First-principles data

According to r2SCAN, tetragonal NaBrF4 (space group I4/mcm, No. 140) has a density of 3.50 g/cm³, an energy above competing phases of -80 meV/atom and a cohesive energy of 2.66 eV/atom.
At the r2SCAN level, SrPbSiS4 (space group Pnma) shows a density of 4.14 g/cm³, an energy above competing phases of 46 meV/atom and a cohesive energy of 4.25 eV/atom.